{"formula": "Cd3 S2 Se1", "sg": "C2/m", "case": "biaxially strained by -1.2% in the (001) plane", "xc": "PET-MAD-S 1.6 (machine-learned potential)", "energy relative to the unstrained cell [meV/atom]": 2.545, "mean in-plane stress, positive in tension [GPa]": -1.598}
{"formula": "HfSnGe2O8", "sg": "Cmm2", "case": "+2.25% biaxial strain in the (001) plane", "xc": "MACE-MPA-0+D3(BJ) (machine-learned potential)", "energy relative to the unstrained cell [meV/atom]": 10.32, "mean in-plane stress, positive in tension [GPa]": 6.428}
{"formula": "Al1 In1 N6 Sc4", "sg": "C2/m", "case": "uniaxially strained by +1% along [001]", "xc": "DFT (PBE)", "energy relative to the unstrained cell [meV/atom]": 1.198, "uniaxial stress, positive in tension [GPa]": 3.385}
{"formula": "Sb4 Se1 Te5", "sg": "R-3m", "case": "-2.25% equibiaxial strain in (001), other strain components zero", "xc": "DFT (LDA)", "energy relative to the unstrained cell [meV/atom]": 11.37, "mean in-plane stress, positive in tension [GPa]": -2.767}
{"formula": "As4 Li7 V1", "sg": "C2/c", "case": "[100]–[010] shear strain: +3.6%", "xc": "DFT (PBEsol)", "energy relative to the unstrained cell [meV/atom]": 1.924, "shear stress [GPa]": 0.966}
{"formula": "Co2 Mg1 O4", "sg": "Pmmn", "case": "-3.6% equibiaxial strain in (100), other strain components zero", "xc": "r2SCAN+rVV10", "energy relative to the unstrained cell [meV/atom]": 36.29, "mean in-plane stress, positive in tension [GPa]": -18.59}
{"formula": "Cd2 Se1 Te1", "sg": "P3m1", "case": "uniaxially strained by -1% along [1-100]", "xc": "AM05", "energy relative to the unstrained cell [meV/atom]": 0.405, "uniaxial stress, positive in tension [GPa]": -0.414}
{"formula": "GaAlN2", "sg": "P3m1", "case": "+2% uniaxial strain along [11-20]", "xc": "PET-MAD-S 1.6 (machine-learned potential)", "energy relative to the unstrained cell [meV/atom]": 4.271, "uniaxial stress, positive in tension [GPa]": 6.133}
{"formula": "cubic AlN", "sg": "F-43m", "case": "biaxially strained by +1.5% in the (111) plane", "xc": "DFT (PBEsol)", "energy relative to the unstrained cell [meV/atom]": 6.893, "mean in-plane stress, positive in tension [GPa]": 6.995}
{"formula": "Ba3 O5 Ti1", "sg": "I4/mcm", "case": "biaxially strained by -0.5% in the (110) plane", "xc": "rigid-ion Morse (force field)", "energy relative to the unstrained cell [meV/atom]": 0.323, "mean in-plane stress, positive in tension [GPa]": -0.583}
{"formula": "Ba1 O6 Sr1 Zr2", "sg": "Fm-3m", "case": "[110]–[001] shear strain: +1.12%", "xc": "optB88-vdW", "energy relative to the unstrained cell [meV/atom]": 0.492, "shear stress [GPa]": 0.946}
{"formula": "Al2 N1 P1", "sg": "R3m", "case": "biaxially strained by -1% in the (11-20) plane", "xc": "DFT (PBEsol)", "energy relative to the unstrained cell [meV/atom]": 2.172, "mean in-plane stress, positive in tension [GPa]": -2.439}
{"formula": "Ga1 In3 S1 Se3", "sg": "P3m1", "case": "biaxially strained by -3% in the (0001) plane", "xc": "DFT (LDA)", "energy relative to the unstrained cell [meV/atom]": 14.80, "mean in-plane stress, positive in tension [GPa]": -3.145}
{"formula": "Al1 N4 Sc2 Y1", "sg": "C2/m", "case": "biaxially strained by +2% in the (100) plane", "xc": "DFT (PBE)", "energy relative to the unstrained cell [meV/atom]": 11.28, "mean in-plane stress, positive in tension [GPa]": 7.593}
{"formula": "Ge1 Si3 Sn2", "sg": "Imm2", "case": "biaxially strained by +1.5% in the (001) plane", "xc": "PET-OMAD-S (machine-learned potential)", "energy relative to the unstrained cell [meV/atom]": 3.114, "mean in-plane stress, positive in tension [GPa]": 1.312}
{"formula": "GeSi7", "sg": "P-4m2", "case": "-3% biaxial strain in the (001) plane", "xc": "Tersoff (force field)", "energy relative to the unstrained cell [meV/atom]": 16.75, "mean in-plane stress, positive in tension [GPa]": -4.456}